Computed values

Calculations on a film of a-B2O3 on single-layer MoSe2 with DFT (r2SCAN) (remark: a learned potential made the glass; this method failed its lab check) yield a dielectric layer mass density of 1.553 g/cc and an optical permittivity of the dielectric of 1.930.
With r2SCAN+rVV10 with HSE06 band edges, we obtain for α-SeO2(100) with a tetragonal Sn(110) overlayer (remark: this method failed a lab check: a barrier's change between two metals on one substrate) a ΦBn of 1.84 eV and a ΦBp of 3.18 eV.